Computed values

[transition-state theory with Eckart tunneling on PW6B95-D3(BJ)//ωB97X-D3(BJ)] abstraction TiF4(g) + GeH3(g) → TiF3(g) + GeH3F(g) (remark: not checked against measurements): log10 of the rate constant in cm³ molecule⁻¹ s⁻¹ (100 °C, high-pressure limit) = -17.4, log10 of the rate constant in cm³ molecule⁻¹ s⁻¹ (200 °C, high-pressure limit) = -16.4, log10 of the rate constant in cm³ molecule⁻¹ s⁻¹ (300 °C, high-pressure limit) = -15.7, log10 of the rate constant in cm³ molecule⁻¹ s⁻¹ (400 °C, high-pressure limit) = -15.2